We ran r2SCAN+rVV10 shifted to the HSE06 gap on K2ThBr8 (C2/m) and found that its ideal PCE at 0.5 μm absorber thickness (direct transitions only) is 0.7 %.

When BaRhPt (Imma) is calculated with DFT (r2SCAN), the platinum electric field gradient (Vzz) is -29.1 ×10²¹ V/m² and the quadrupole asymmetry parameter for platinum is 0.10.

When Zr6IrPd (I4/mmm) is calculated with DFT (r2SCAN), the iridium electric field gradient (Vzz) is -14.8 ×10²¹ V/m², the quadrupole asymmetry parameter for iridium is 0.00, the Ir quadrupolar coupling constant CQ (absolute value) is 292 MHz and the frequency of the uppermost Ir NQR line is 146 MHz.

When a configurationally random alloy of Co0.067Al0.933P (F-43m) is calculated with DFT (r2SCAN), the formation energy per atom is -0.67 eV atom⁻¹.